Relaxed structures from a DFT study of the P vacancy at the P core of the perfect 60° dislocation in InP (F-43m)

They can include metastable forms and reference structures, such as a clean host or a free molecule. Learned potentials proposed many of the starting structures, and made any amorphous part.

The defect in the dipole's cell (In288P287, net moment 1 μB), relaxed in r2SCAN:
575
Lattice="19.6787 -20.5315 -0.9592 23.5939 20.5315 0.4259 0 0 16.707" pbc="T T T"
P 25.764 -0.475 -0.32
P 23.937 -3.85 -0.033
In 19.054 -2.979 -0.033
In 26.348 -2.994 -0.034
P 21.713 -7.258 0.138
In 24.119 -6.411 0.108
P 16.715 -3.89 0.057
P 31.578 -3.575 0.104
P 21.506 -17.535 0.192
In 23.962 -16.66 0.183
P 24.131 -14.092 0.216
In 26.576 -13.259 0.232
P 26.64 -10.673 0.201
In 21.777 -9.819 0.202
In 29.078 -9.815 0.234
P 29.092 -7.199 0.155
In 16.905 -6.428 0.213
In 31.519 -6.234 0.205
P 11.326 -0.734 0.182
In 16.806 -16.682 0.254
P 16.947 -14.128 0.323
In 19.343 -13.243 0.252
P 19.377 -10.686 0.258
In 14.62 -9.846 0.386
P 14.547 -7.317 0.399
In 12.039 -3.186 0.42
In 34.205 -2.895 0.408
P 12.237 -10.699 0.527
In 9.818 -6.648 0.617
P 42.133 -0.47 0.568
In 37.473 0.437 0.605
P 7.4 -7.342 0.737
P 35 -0.415 0.688
P 9.768 -4.167 0.754
P 37.999 2.959 0.758
In 5.328 -2.943 0.891
In 33.448 4.072 0.936
In 35.854 7.315 0.88
P 5.865 -0.43 1.049
P 33.438 6.579 0.994
In 8.322 0.366 1.132
In 1.312 0.465 1.086
P 31.09 3.188 1.067
In 31.009 10.678 1.088
P 9.135 2.861 1.163
In 28.655 7.35 1.167
P 28.612 9.873 1.194
P 11.756 6.179 1.302
P 26.307 6.42 1.302
P 14.199 9.788 1.277
P 21.477 9.8 1.344
In 16.632 10.649 1.337
In 23.876 10.685 1.303
P 16.72 13.238 1.332
P 23.944 13.242 1.334
In 26.338 14.146 1.28
In 11.729 3.497 1.377
In 26.444 3.876 1.359
P 19.099 6.369 1.399
In 14.164 7.16 1.359
In 21.504 7.238 1.379
In 19.166 14.082 1.364
P 19.397 16.647 1.426
P 26.521 16.695 1.366
In 21.856 17.541 1.424
P 16.826 2.924 1.49
P 24.104 2.955 1.48
In 19.237 3.803 1.505
P 14.834 -0.55 1.693
P 29.323 -0.421 1.726
In 17.206 0.376 1.726
In 24.528 0.424 1.732
P 22.166 -0.467 1.757
In 22.664 -2.994 2.03
In 31.423 0.863 2.022
P 20.281 -3.851 2.074
P 27.683 -3.808 2.089
In 15.484 -3.027 2.109
In 30.123 -2.897 2.13
P 25.375 -7.246 2.208
In 20.487 -6.402 2.219
In 27.799 -6.387 2.225
P 17.931 -17.572 2.335
In 20.35 -16.661 2.289
P 20.519 -14.102 2.335
In 22.936 -13.233 2.306
P 22.989 -10.667 2.292
P 30.275 -10.74 2.336
In 25.411 -9.821 2.282
P 18.109 -7.274 2.303
P 32.73 -7.175 2.316
In 15.804 -13.234 2.422
In 18.188 -9.821 2.35
P 15.806 -10.696 2.461
In 13.353 -6.478 2.503
In 35.201 -6.397 2.456
P 13.203 -3.963 2.508
P 35.391 -3.816 2.504
In 11.044 -9.888 2.635
In 37.909 -2.996 2.56
P 11.005 -7.379 2.705
P 38.563 -0.487 2.687
In 41.016 0.43 2.664
In 6.307 -6.408 2.841
In 8.814 -3.046 2.828
In 34.05 0.685 2.818
P 6.424 -3.873 2.939
P 9.718 -0.666 2.937
In 36.948 3.927 2.86
P 34.556 3.168 3.001
P 37.01 6.454 2.951
In 32.257 7.388 3.099
P 2.435 -0.429 3.176
In 4.903 0.468 3.213
P 5.463 2.996 3.232
In 29.914 4.056 3.168
P 29.868 6.565 3.243
P 32.217 9.901 3.165
In 7.978 3.792 3.26
P 8.094 6.377 3.285
In 13.002 10.728 3.345
In 27.453 10.741 3.297
In 10.561 7.167 3.352
In 25.115 7.286 3.395
P 17.841 9.766 3.427
P 25.075 9.836 3.382
In 20.262 10.643 3.432
P 20.355 13.214 3.448
P 27.502 13.279 3.351
In 22.772 14.104 3.431
P 13.033 2.557 3.497
P 27.646 3.014 3.454
P 15.407 6.257 3.452
P 22.736 6.396 3.466
In 17.828 7.176 3.476
P 23.005 16.662 3.504
In 25.427 17.586 3.475
P 20.516 2.962 3.602
In 15.453 3.627 3.553
In 22.895 3.841 3.556
P 18.554 -0.459 3.824
In 13.387 -0.139 3.825
In 20.924 0.42 3.81
In 28.079 0.502 3.775
P 25.764 -0.471 3.855
P 23.937 -3.847 4.142
In 19.04 -2.981 4.143
In 26.348 -2.99 4.141
P 16.694 -3.869 4.24
P 21.712 -7.255 4.313
P 29.092 -7.197 4.331
In 24.118 -6.409 4.285
P 31.577 -3.573 4.279
P 21.509 -17.533 4.372
In 16.805 -16.679 4.432
In 23.966 -16.656 4.363
P 24.132 -14.089 4.395
In 26.58 -13.261 4.409
In 19.342 -13.239 4.429
P 19.378 -10.683 4.434
P 26.641 -10.674 4.378
In 21.777 -9.816 4.379
In 29.077 -9.813 4.409
In 16.905 -6.404 4.388
In 31.518 -6.233 4.38
P 16.947 -14.125 4.501
In 12.171 -2.702 4.535
In 14.625 -9.842 4.56
P 14.554 -7.316 4.569
In 34.204 -2.894 4.584
P 12.244 -10.7 4.699
P 42.138 -0.467 4.748
In 9.884 -6.43 4.793
In 37.471 0.438 4.782
P 7.476 -7.243 4.913
P 9.933 -3.904 4.902
P 34.999 -0.415 4.865
P 37.998 2.96 4.935
In 5.4 -2.919 5.046
In 8.797 0.32 5.1
In 33.448 4.074 5.111
In 35.856 7.315 5.054
P 6.179 -0.451 5.222
P 31.09 3.19 5.243
P 33.44 6.58 5.168
In 1.318 0.464 5.269
P 9.22 2.88 5.342
In 28.673 7.386 5.345
In 31.048 10.759 5.265
P 14.207 9.806 5.446
P 28.651 9.916 5.37
In 26.358 14.16 5.45
In 11.785 3.598 5.492
In 26.453 3.893 5.536
P 11.773 6.237 5.456
P 26.325 6.441 5.478
In 14.188 7.186 5.513
In 21.518 7.254 5.549
P 21.487 9.815 5.517
In 16.641 10.66 5.507
In 23.886 10.697 5.475
P 16.725 13.246 5.505
P 23.961 13.254 5.507
In 19.171 14.087 5.538
P 26.578 16.709 5.536
P 19.113 6.392 5.572
P 19.402 16.651 5.602
In 21.861 17.544 5.601
P 16.864 2.948 5.662
P 24.114 2.967 5.656
In 19.266 3.832 5.667
P 15.051 -0.538 5.864
P 22.172 -0.457 5.938
P 29.321 -0.419 5.903
In 17.363 0.424 5.91
In 24.535 0.433 5.91
P 20.286 -3.848 6.246
In 22.667 -2.986 6.205
In 31.42 0.865 6.197
P 27.682 -3.805 6.265
In 30.122 -2.896 6.306
P 25.375 -7.245 6.384
In 20.488 -6.399 6.396
In 27.799 -6.385 6.402
In 15.523 -3.015 6.357
P 17.931 -17.569 6.511
In 20.35 -16.656 6.464
P 20.519 -14.098 6.512
In 22.936 -13.231 6.483
P 22.99 -10.665 6.469
P 30.278 -10.735 6.51
In 18.188 -9.816 6.525
In 25.412 -9.82 6.458
P 18.109 -7.27 6.475
P 32.731 -7.171 6.491
In 15.804 -13.23 6.599
P 15.808 -10.693 6.637
In 35.203 -6.394 6.631
P 13.204 -3.917 6.596
In 13.362 -6.433 6.652
P 35.392 -3.813 6.679
In 37.91 -2.994 6.735
In 11.045 -9.861 6.787
In 41.016 0.432 6.84
P 11.013 -7.349 6.852
P 38.563 -0.485 6.863
In 6.303 -6.414 7.018
In 8.812 -3.12 7.04
In 34.047 0.686 6.992
In 36.947 3.929 7.036
P 6.411 -3.88 7.128
P 37.01 6.455 7.126
P 34.555 3.168 7.177
P 2.511 -0.43 7.32
In 5.015 0.445 7.317
In 29.916 4.061 7.342
In 32.26 7.399 7.268
P 32.222 9.913 7.336
P 9.615 -0.685 7.358
P 5.486 2.989 7.399
In 7.995 3.774 7.425
P 29.871 6.571 7.419
P 8.105 6.366 7.454
In 10.567 7.173 7.529
In 13.005 10.733 7.518
In 27.455 10.742 7.469
P 27.499 13.279 7.526
P 13.153 2.849 7.619
P 27.648 3.017 7.63
P 15.457 6.372 7.626
P 22.739 6.403 7.641
In 25.117 7.29 7.569
P 17.865 9.812 7.603
P 25.077 9.84 7.556
In 20.285 10.669 7.608
P 20.37 13.235 7.623
In 22.789 14.117 7.603
In 25.457 17.594 7.633
In 15.567 3.787 7.716
In 22.899 3.849 7.732
In 17.877 7.237 7.654
P 23.028 16.673 7.673
In 13.657 0.287 7.794
P 20.521 2.97 7.777
P 18.597 -0.455 8.036
P 25.765 -0.467 8.036
In 20.957 0.433 8.01
In 28.08 0.505 7.954
P 23.938 -3.844 8.318
In 19.075 -2.977 8.328
In 26.349 -2.988 8.319
P 16.736 -3.889 8.441
P 21.518 -17.534 8.54
In 23.976 -16.664 8.528
P 21.713 -7.252 8.491
P 29.092 -7.196 8.507
In 24.119 -6.406 8.461
P 31.576 -3.573 8.455
In 16.803 -16.676 8.607
P 24.137 -14.095 8.566
In 26.585 -13.267 8.577
In 19.34 -13.235 8.604
P 19.377 -10.679 8.61
P 26.644 -10.677 8.551
In 21.776 -9.812 8.555
In 29.079 -9.812 8.585
In 16.914 -6.425 8.572
In 31.519 -6.232 8.556
P 11.462 -0.66 8.581
P 16.946 -14.123 8.676
In 14.619 -9.832 8.729
P 14.548 -7.301 8.729
In 12.099 -3.117 8.746
In 34.203 -2.894 8.76
P 12.237 -10.688 8.859
P 42.162 -0.465 8.909
In 9.825 -6.588 8.969
P 34.994 -0.413 9.04
In 37.465 0.44 8.955
P 7.413 -7.316 9.093
P 9.81 -4.099 9.109
P 37.997 2.96 9.109
In 5.38 -2.929 9.238
In 35.853 7.325 9.224
In 33.447 4.076 9.286
P 33.439 6.584 9.34
P 6.098 -0.449 9.441
In 8.638 0.406 9.441
In 1.355 0.459 9.408
P 31.09 3.189 9.417
In 31.018 10.701 9.443
P 9.232 2.919 9.534
In 28.66 7.362 9.522
P 28.621 9.886 9.548
P 11.778 6.26 9.637
P 14.211 9.827 9.626
In 26.355 14.158 9.627
In 11.811 3.62 9.673
In 26.447 3.884 9.713
P 26.312 6.428 9.655
In 14.193 7.212 9.695
In 21.523 7.255 9.728
P 21.491 9.816 9.695
In 16.647 10.673 9.686
In 23.889 10.697 9.652
P 16.729 13.258 9.682
P 23.959 13.253 9.684
In 19.177 14.094 9.713
P 26.562 16.706 9.715
P 16.867 2.96 9.838
P 24.108 2.962 9.834
In 19.272 3.829 9.848
P 19.12 6.394 9.751
P 19.409 16.657 9.775
In 21.871 17.548 9.766
P 14.959 -0.539 9.974
P 22.18 -0.46 10.134
P 29.322 -0.419 10.081
In 17.3 0.417 10.065
In 24.54 0.431 10.097
P 20.295 -3.85 10.436
P 27.684 -3.806 10.443
In 22.676 -2.989 10.389
In 31.421 0.866 10.377
In 15.513 -3.016 10.501
In 30.124 -2.896 10.484
In 20.351 -16.659 10.631
P 22.991 -10.664 10.642
In 25.414 -9.819 10.631
P 25.377 -7.244 10.559
In 20.492 -6.401 10.577
In 27.801 -6.387 10.58
P 17.932 -17.57 10.683
P 20.52 -14.1 10.683
In 22.937 -13.23 10.651
P 30.279 -10.729 10.69
In 18.188 -9.822 10.706
P 18.113 -7.275 10.662
P 32.732 -7.166 10.669
In 15.802 -13.229 10.774
P 15.803 -10.69 10.807
In 13.367 -6.49 10.842
In 35.204 -6.391 10.809
P 13.226 -3.972 10.84
P 35.393 -3.81 10.855
In 37.912 -2.993 10.907
In 11.046 -9.899 10.971
P 11.012 -7.392 11.037
P 38.563 -0.484 11.032
In 41.017 0.432 10.995
In 6.285 -6.435 11.201
In 8.78 -3.16 11.229
In 34.049 0.686 11.171
In 36.947 3.93 11.209
P 6.379 -3.9 11.318
P 37.007 6.458 11.296
P 34.556 3.169 11.351
In 32.257 7.381 11.447
P 2.462 -0.428 11.506
In 4.938 0.46 11.513
In 29.913 4.051 11.52
P 32.216 9.893 11.514
P 9.543 -0.718 11.605
P 5.479 2.994 11.577
In 7.989 3.796 11.615
P 8.103 6.381 11.636
P 29.866 6.56 11.597
In 27.444 10.73 11.649
In 10.568 7.181 11.712
In 25.112 7.282 11.748
P 25.067 9.831 11.736
In 13.005 10.74 11.7
P 27.481 13.267 11.707
P 13.142 2.848 11.8
P 27.644 3.011 11.808
P 15.452 6.371 11.803
P 22.733 6.395 11.821
In 17.875 7.234 11.83
P 17.862 9.81 11.78
In 20.283 10.666 11.784
P 20.365 13.232 11.799
In 22.782 14.113 11.78
P 23.013 16.67 11.849
In 25.436 17.59 11.811
In 13.583 0.278 11.928
In 15.559 3.786 11.893
In 22.894 3.84 11.912
P 20.514 2.966 11.96
In 28.081 0.5 12.134
P 18.543 -0.454 12.201
P 25.766 -0.472 12.219
In 20.919 0.425 12.184
P 23.942 -3.849 12.5
In 19.057 -2.975 12.502
In 26.352 -2.992 12.499
In 24.121 -6.411 12.639
P 16.713 -3.876 12.609
P 31.579 -3.574 12.634
P 21.507 -17.533 12.713
In 23.962 -16.647 12.698
P 24.132 -14.083 12.739
P 26.642 -10.667 12.728
In 21.778 -9.819 12.732
P 21.715 -7.258 12.669
P 29.094 -7.199 12.686
In 16.906 -6.417 12.749
In 31.52 -6.233 12.737
In 16.805 -16.68 12.782
In 26.578 -13.252 12.755
In 19.343 -13.244 12.781
P 19.378 -10.688 12.787
In 29.081 -9.816 12.769
P 11.411 -0.658 12.778
P 16.945 -14.125 12.851
In 14.624 -9.853 12.913
P 14.552 -7.325 12.921
In 12.06 -3.108 12.943
In 34.207 -2.893 12.938
P 12.242 -10.71 13.043
In 9.821 -6.619 13.146
P 42.121 -0.468 13.082
In 37.476 0.439 13.132
P 35.003 -0.413 13.216
P 7.405 -7.332 13.272
P 9.793 -4.131 13.289
P 37.997 2.963 13.286
In 5.345 -2.934 13.42
In 35.856 7.307 13.404
In 33.447 4.068 13.463
P 33.439 6.574 13.519
P 6.024 -0.446 13.627
In 1.292 0.469 13.579
P 31.09 3.182 13.594
In 31.012 10.684 13.62
In 8.553 0.394 13.658
P 9.202 2.901 13.718
In 28.655 7.352 13.699
P 28.614 9.875 13.726
P 11.77 6.243 13.818
P 26.306 6.42 13.834
P 14.206 9.818 13.804
In 23.878 10.689 13.83
In 26.339 14.149 13.807
In 11.783 3.597 13.857
In 26.442 3.876 13.892
P 19.108 6.383 13.929
In 14.184 7.201 13.875
In 21.513 7.245 13.907
P 21.481 9.807 13.873
In 16.642 10.666 13.864
P 23.945 13.246 13.863
P 16.724 13.251 13.86
In 19.171 14.089 13.891
P 26.534 16.698 13.894
In 21.856 17.542 13.944
P 16.845 2.95 14.019
P 24.101 2.956 14.014
In 19.255 3.818 14.029
P 19.398 16.653 13.952
P 14.881 -0.536 14.163
In 17.247 0.4 14.246
P 22.156 -0.465 14.305
P 29.325 -0.423 14.258
In 24.521 0.424 14.271
P 20.286 -3.852 14.605
P 27.686 -3.808 14.621
In 22.667 -2.992 14.562
In 31.426 0.859 14.551
P 25.377 -7.247 14.738
In 15.499 -3.002 14.678
In 30.125 -2.899 14.662
In 20.351 -16.664 14.813
In 22.936 -13.234 14.834
P 22.99 -10.668 14.822
In 25.412 -9.821 14.812
P 18.111 -7.279 14.832
P 32.73 -7.177 14.849
In 20.489 -6.404 14.752
In 27.8 -6.388 14.757
P 17.931 -17.572 14.861
P 20.52 -14.105 14.863
P 30.278 -10.749 14.872
In 18.188 -9.826 14.88
In 15.804 -13.235 14.953
P 15.805 -10.697 14.993
In 13.36 -6.499 15.023
In 35.201 -6.398 14.988
P 13.219 -3.978 15.011
P 35.391 -3.816 15.034
In 37.91 -2.996 15.089
In 11.048 -9.916 15.15
P 11.01 -7.41 15.214
P 38.563 -0.487 15.215
In 41.017 0.429 15.189
In 34.053 0.685 15.347
In 6.274 -6.449 15.377
In 8.751 -3.204 15.407
In 36.948 3.927 15.39
P 6.347 -3.916 15.491
P 34.556 3.168 15.531
P 37.008 6.454 15.482
In 32.256 7.374 15.625
P 2.385 -0.427 15.672
In 4.824 0.491 15.654
P 5.452 3.003 15.746
In 29.914 4.046 15.696
P 32.215 9.885 15.691
P 9.427 -0.746 15.808
In 7.962 3.809 15.789
P 8.091 6.388 15.81
P 29.865 6.554 15.773
In 27.436 10.721 15.826
In 10.566 7.152 15.902
In 25.103 7.274 15.926
P 25.059 9.824 15.913
In 13.002 10.725 15.883
P 27.47 13.258 15.884
P 13.109 2.838 16.001
P 27.644 3.007 15.984
P 15.438 6.355 15.984
P 22.724 6.387 15.999
In 17.862 7.22 16.009
P 17.854 9.798 15.959
In 20.275 10.657 15.963
P 20.357 13.224 15.978
In 22.774 14.106 15.96
P 22.995 16.663 16.029
In 25.414 17.584 15.991
P 20.5 2.958 16.14
In 15.539 3.771 16.079
In 22.882 3.832 16.09
In 13.589 0.297 16.198
In 28.079 0.497 16.306
P 18.512 -0.464 16.378
In 20.892 0.416 16.357
